δ-Ni2Al3, ε_[0001] = +3%, uniaxial; DFT-r2SCAN; room-temperature resistivity 5.3 μΩ cm
AlB2-type hafnium diboride, ε_[0001] = -2.4%, uniaxial; DFT-PBEsol; room-temperature resistivity 4.6 μΩ cm; vs experiment: unstrained HfB2 (P6/mmm): resistivity = 10.6 μΩ cm (298 K)